Calculated properties

## amorphous Si42N35H23 at 2.465 g/cm³
r²SCAN+rVV10 results
remark: a learned potential made the glass
vibrational specific heat (harmonic, T = 100 K): 0.215 J/g·K
vibrational specific heat (harmonic, T = 150 K): 0.379 J/g·K
vibrational specific heat (harmonic, T = 200 K): 0.531 J/g·K
vibrational specific heat (harmonic, T = 250 K): 0.666 J/g·K
vibrational specific heat (harmonic, T = 300 K): 0.780 J/g·K
vibrational specific heat (harmonic, T = 400 K): 0.954 J/g·K

## non-crystalline titanium hafnium oxide (Ti0.65Hf0.35O2)
r²SCAN+rVV10 results
remark: a learned potential made the glass
vibrational specific heat (harmonic, T = 500 K): 0.525 J/g·K
vibrational specific heat (harmonic, T = 600 K): 0.545 J/g·K

## amorphous Sb16Te64Se20
r²SCAN+rVV10 results
remark: a learned potential made the glass
vibrational specific heat (harmonic, T = 100 K): 0.178 J/g·K
vibrational specific heat (harmonic, T = 150 K): 0.196 J/g·K
vibrational specific heat (harmonic, T = 200 K): 0.203 J/g·K
vibrational specific heat (harmonic, T = 250 K): 0.206 J/g·K
vibrational specific heat (harmonic, T = 300 K): 0.208 J/g·K
vibrational specific heat (harmonic, T = 400 K): 0.210 J/g·K

## non-crystalline Ge–Sb–Te (23 at.% Ge, 42 at.% Sb and 35 at.% Te)
r²SCAN+rVV10 results
remark: a learned potential made the glass
vibrational specific heat (harmonic, T = 100 K): 0.178 J/g·K
vibrational specific heat (harmonic, T = 150 K): 0.199 J/g·K
vibrational specific heat (harmonic, T = 200 K): 0.208 J/g·K
vibrational specific heat (harmonic, T = 250 K): 0.213 J/g·K
vibrational specific heat (harmonic, T = 300 K): 0.215 J/g·K
vibrational specific heat (harmonic, T = 400 K): 0.218 J/g·K

## amorphous Sb24Ge14Te62
r²SCAN+rVV10 results
remark: a learned potential made the glass
vibrational specific heat (harmonic, T = 500 K): 0.209 J/g·K
vibrational specific heat (harmonic, T = 600 K): 0.209 J/g·K

## non-crystalline Si-Al-O-N (cation ratio Si:Al = 93:7, N/(N+O) = 0.61)
r²SCAN+rVV10 results
remark: a learned potential made the glass
vibrational specific heat (harmonic, T = 100 K): 0.185 J/g·K
vibrational specific heat (harmonic, T = 150 K): 0.338 J/g·K
vibrational specific heat (harmonic, T = 200 K): 0.478 J/g·K
vibrational specific heat (harmonic, T = 250 K): 0.600 J/g·K
vibrational specific heat (harmonic, T = 300 K): 0.703 J/g·K
vibrational specific heat (harmonic, T = 400 K): 0.859 J/g·K

## a-Co–B (88 at.% Co and 12 at.% B)
r²SCAN results
remark: a learned potential made the glass
vibrational specific heat (harmonic, T = 500 K): 0.447 J/g·K
vibrational specific heat (harmonic, T = 600 K): 0.454 J/g·K

## non-crystalline In-Zn-O (cation ratio In:Zn = 59:41)
r²SCAN+rVV10 results
remark: a learned potential made the glass
vibrational specific heat (harmonic, T = 100 K): 0.188 J/g·K
vibrational specific heat (harmonic, T = 150 K): 0.268 J/g·K
vibrational specific heat (harmonic, T = 200 K): 0.327 J/g·K
vibrational specific heat (harmonic, T = 250 K): 0.370 J/g·K
vibrational specific heat (harmonic, T = 300 K): 0.399 J/g·K
vibrational specific heat (harmonic, T = 400 K): 0.436 J/g·K

## non-crystalline Si-B-Ca-O-N (cation ratio Si:B:Ca = 62:28:10, N/(N+O) = 0.58)
r²SCAN+rVV10 results
remark: a learned potential made the glass
vibrational specific heat (harmonic, T = 100 K): 0.222 J/g·K
vibrational specific heat (harmonic, T = 150 K): 0.374 J/g·K
vibrational specific heat (harmonic, T = 200 K): 0.512 J/g·K
vibrational specific heat (harmonic, T = 250 K): 0.632 J/g·K
vibrational specific heat (harmonic, T = 300 K): 0.734 J/g·K
vibrational specific heat (harmonic, T = 400 K): 0.893 J/g·K

## non-crystalline TaTiPbOx (Ta:Ti:Pb = 50:30:20)
r²SCAN+rVV10 results
remark: a learned potential made the glass
vibrational specific heat (harmonic, T = 100 K): 0.144 J/g·K
vibrational specific heat (harmonic, T = 150 K): 0.207 J/g·K
vibrational specific heat (harmonic, T = 200 K): 0.256 J/g·K
vibrational specific heat (harmonic, T = 250 K): 0.293 J/g·K
vibrational specific heat (harmonic, T = 300 K): 0.321 J/g·K
vibrational specific heat (harmonic, T = 400 K): 0.356 J/g·K

## non-crystalline SnInSiOx (Sn:In:Si = 38:35:27)
r²SCAN+rVV10 results
remark: a learned potential made the glass
vibrational specific heat (harmonic, T = 500 K): 0.500 J/g·K
vibrational specific heat (harmonic, T = 600 K): 0.520 J/g·K

## a-Fe–Co–Ni–P (48 at.% Fe, 22 at.% Co, 19 at.% Ni and 11 at.% P)
r²SCAN results
remark: a learned potential made the glass
vibrational specific heat (harmonic, T = 100 K): 0.242 J/g·K
vibrational specific heat (harmonic, T = 150 K): 0.331 J/g·K
vibrational specific heat (harmonic, T = 200 K): 0.377 J/g·K
vibrational specific heat (harmonic, T = 250 K): 0.403 J/g·K
vibrational specific heat (harmonic, T = 300 K): 0.419 J/g·K
vibrational specific heat (harmonic, T = 400 K): 0.435 J/g·K

## non-crystalline HfLaTaOx (Hf:La:Ta = 62:30:8)
r²SCAN+rVV10 results
remark: a learned potential made the glass
vibrational specific heat (harmonic, T = 500 K): 0.331 J/g·K
vibrational specific heat (harmonic, T = 600 K): 0.340 J/g·K

## non-crystalline SiO2-Li2O (36 mol% Li2O, balance SiO2)
r²SCAN+rVV10 results
remark: a learned potential made the glass
vibrational specific heat (harmonic, T = 500 K): 1.25 J/g·K
vibrational specific heat (harmonic, T = 600 K): 1.32 J/g·K

## non-crystalline Ge–Te–Se (21 at.% Ge, 11 at.% Te and 68 at.% Se)
r²SCAN+rVV10 results
remark: a learned potential made the glass
vibrational specific heat (harmonic, T = 500 K): 0.295 J/g·K
vibrational specific heat (harmonic, T = 600 K): 0.296 J/g·K

## non-crystalline LaSrOx (La:Sr = 58:42)
r²SCAN+rVV10 results
remark: a learned potential made the glass
vibrational specific heat (harmonic, T = 100 K): 0.199 J/g·K
vibrational specific heat (harmonic, T = 150 K): 0.271 J/g·K
vibrational specific heat (harmonic, T = 200 K): 0.316 J/g·K
vibrational specific heat (harmonic, T = 250 K): 0.344 J/g·K
vibrational specific heat (harmonic, T = 300 K): 0.362 J/g·K
vibrational specific heat (harmonic, T = 400 K): 0.383 J/g·K